Computed values

compound; symmetry; theory; result
FeOsAu3Al3; P4mm; DFT-r2SCAN; "largest atomic magnetic moment 1.95 μB; saturation magnetisation μ_0M_s 0.00 T; Fermi-level spin polarization magnitude 0.0 %; E(lowest non-FM order) − E(FM) -84.3 meV per magnetic atom"
Ga4B6P7O28(PO4)3; P-4; DFT-r2SCAN; calculated band-gap energy 5.45 eV
Na4Mg5Se5Cl4; I4/mmm; r2SCAN, of the electrons alone, at long wavelengths; "refractive index 2.011; linear birefringence 0.175"
SrTiCl6; No. 1; an optimally tuned hybrid (PBE-based, with a spin-orbit correction); calculated Eg^dir − Eg (optimally tuned hybrid) 0.05 eV
Pr2Sc2As2O3; I4/mmm; DFT-r2SCAN; "D_calc 5.64 g/cm3; total density of states (TDOS) at EF 0.066 per eV per atom"
BaIr2P2; No. 152; HSE06 with spin-orbit coupling; "spin splitting at the bottom of the conduction band with the HSE06 hybrid functional 143 meV; Eg (HSE06+SOC) 0.35 eV; VB-edge spin splitting Δv from HSE06 83 meV; difference between the minimum direct gap and the fundamental gap (HSE06+SOC) 0.10 eV; valence-band-edge valley splitting calculated with HSE06 83 meV"
PaGe; No. 225; DFT-r2SCAN; intrinsic resistivity at 300 K 18.9 uOhm cm
In4V2O7; No. 164; r2SCAN+rVV10; "electron DOS mass 3.58 m₀; lightest principal electron mass 1.32 m₀; largest principal value of the conduction-band effective mass tensor 8.69 m₀; energy separation to the next conduction band at the CBM 0.00 eV; DOS effective mass md* for holes 0.25 m₀; hole effective mass in the lightest direction 0.14 m₀"